First-principles data

Q: What does r2SCAN give for sillimanite (Al2SiO5) (space group #62)?
A: The Si–O nearest-neighbor distance is 1.58 Å and the Al–O nearest-neighbor distance is 1.71 Å.

Task: estimate the r2SCAN result for hexagonal Ce7Ir3 (space group #186).
Answer: Ce–Ir nearest-neighbor distance 2.84 Å

Q: What does r2SCAN give for tetragonal SrAg2O2 (space group #141)?
A: The Ag–O nearest-neighbor distance is 2.09 Å and the Sr–O nearest-neighbor distance is 2.42 Å.

Q: What does r2SCAN+rVV10 give for triclinic AgSO4·H2O (space group #2)?
A: The H–O nearest-neighbor distance is 0.99 Å, the S–O nearest-neighbor distance is 1.46 Å and the Ag–O nearest-neighbor distance is 2.14 Å.

Q: What does r2SCAN+rVV10 give for orthorhombic Ga(NH3)F3 (space group #39)?
A: The N–H nearest-neighbor distance is 1.02 Å and the Ga–F nearest-neighbor distance is 1.84 Å.

Q: What does r2SCAN give for monoclinic Li4Ca2MgSi2N6 (space group #12)?
A: The Si–N nearest-neighbor distance is 1.74 Å, the Li–N nearest-neighbor distance is 2.11 Å, the Mg–N nearest-neighbor distance is 2.19 Å and the Ca–N nearest-neighbor distance is 2.42 Å.

Q: What does r2SCAN give for trigonal Eu2MgH6 (space group #164)?
A: The Mg–H nearest-neighbor distance is 1.93 Å and the Eu–H nearest-neighbor distance is 2.48 Å.

Task: estimate the r2SCAN result for tetragonal Ba2ScO3F (space group #107).
Answer: Sc–O nearest-neighbor distance 2.02 Å, Sc–F nearest-neighbor distance 2.40 Å, Ba–F nearest-neighbor distance 2.66 Å and Ba–O nearest-neighbor distance 2.72 Å

Q: What does r2SCAN give for monoclinic NaBS2O8 (space group #13)?
A: The S–O nearest-neighbor distance is 1.43 Å, the B–O nearest-neighbor distance is 1.46 Å and the Na–O nearest-neighbor distance is 2.32 Å.

Q: What does r2SCAN give for triclinic Sr2FeN2 (space group #2)?
A: The Fe–N nearest-neighbor distance is 1.78 Å and the Sr–N nearest-neighbor distance is 2.54 Å.

Task: estimate the r2SCAN+rVV10 result for monoclinic K2BeI4 (space group #11).
Answer: Be–I nearest-neighbor distance 2.42 Å and K–I nearest-neighbor distance 3.44 Å

Task: estimate the r2SCAN result for monoclinic SrGeS2 (space group #6).
Answer: Ge–S nearest-neighbor distance 2.28 Å and Sr–S nearest-neighbor distance 2.98 Å

Q: What does r2SCAN give for Mg3BN3 (space group P4/mmm)?
A: The B–N nearest-neighbor distance is 1.34 Å and the Mg–N nearest-neighbor distance is 2.02 Å.

Q: What does r2SCAN give for CuCrTeO6 (space group P42nm)?
A: The Te–O nearest-neighbor distance is 1.93 Å, the Cr–O nearest-neighbor distance is 1.94 Å and the Cu–O nearest-neighbor distance is 1.98 Å.

Q: What does r2SCAN+rVV10 give for AuGaSe2 (space group P42/m)?
A: The Au–Se nearest-neighbor distance is 2.42 Å and the Ga–Se nearest-neighbor distance is 2.45 Å.

Q: What does r2SCAN give for orthorhombic Mg3CrN4 (space group #31)?
A: The Cr–N nearest-neighbor distance is 1.71 Å and the Mg–N nearest-neighbor distance is 2.03 Å.

Task: estimate the r2SCAN+rVV10 result for orthorhombic K2CoSe2 (space group #72).
Answer: Co–Se nearest-neighbor distance 2.44 Å and K–Se nearest-neighbor distance 3.29 Å

Task: estimate the r2SCAN result for Sc2TiO5 (space group Cmc21).
Answer: Ti–O nearest-neighbor distance 1.83 Å and Sc–O nearest-neighbor distance 1.99 Å

Q: What does r2SCAN give for monoclinic lutetium titanate (Lu2Ti2O7) (space group #12)?
A: The Ti–O nearest-neighbor distance is 1.82 Å and the Lu–O nearest-neighbor distance is 2.16 Å.

Q: What does r2SCAN give for tetragonal Y2Hf2O5S2 (space group #139)?
A: The Hf–O nearest-neighbor distance is 1.94 Å, the Y–O nearest-neighbor distance is 2.49 Å and the Y–S nearest-neighbor distance is 2.86 Å.

Q: What does r2SCAN+U give for TiTa2O6 (space group C2/m)?
A: The Ta–O nearest-neighbor distance is 1.91 Å and the Ti–O nearest-neighbor distance is 2.00 Å.

Task: estimate the r2SCAN result for α-LiNH2 (space group I-4).
Answer: N–H nearest-neighbor distance 1.02 Å and Li–N nearest-neighbor distance 2.04 Å

Q: What does r2SCAN+U give for SrLaCoO4 (space group I4mm)?
A: The Co–O nearest-neighbor distance is 1.90 Å, the La–O nearest-neighbor distance is 2.41 Å and the Sr–O nearest-neighbor distance is 2.48 Å.

Task: estimate the r2SCAN+U result for rhombohedral manganese hexafluorozirconate (MnZrF6) (space group #148).
Answer: Zr–F nearest-neighbor distance 2.02 Å and Mn–F nearest-neighbor distance 2.11 Å